DFT results

We ran HSE06 on the complex formed by C replacing Si and N replacing O in alpha-quartz SiO₂ (P3₂21) (charge 0, spin 1/2, about C1 symmetry, nucleus: Si with 4 O at 1.61 to 1.64 Å, 3.62 Å from the atom with the most spin) and found that its spin-up minus spin-down electron count in the atom's Voronoi cell is 0.002 electrons, its N_p↑ − N_p↓ in the atom's PAW sphere is 0.001 electrons and its integrated d spin density inside the atomic PAW sphere is 0.001 electrons.